First-principles data

transition state of the gas-phase protolysis NbCp(CO)4 + HCOOH → Nb(HCOO)(CO)4 + CpH, singlet-state reaction by ωB97X-D3(BJ) => length of the developing hydrogen–carbon bond 1.36 Å, Mayer bond index for the forming H-C bond 0.49
transition state of the gas-phase protolysis ScCp2Cl + HCOOH → Sc(HCOO)CpCl + CpH, singlet-state reaction by ωB97X-D3(BJ) => length of the developing hydrogen–carbon bond 1.33 Å, Mayer bond index for the forming H-C bond 0.48
the transition state of the gas-phase protolysis Ga(CH3)2F + HF → Ga(CH3)F2 + CH4, singlet path by ωB97X-D3(BJ) => length of the developing hydrogen–carbon bond 1.45 Å, Mayer bond index for the forming H-C bond 0.40
the transition state of the gas-phase protolysis Si(CH3)(OH)3 + H2O → Si(OH)4 + CH4, singlet path by ωB97X-D3(BJ) => length of the developing hydrogen–carbon bond 1.34 Å, Mayer bond index for the forming H-C bond 0.46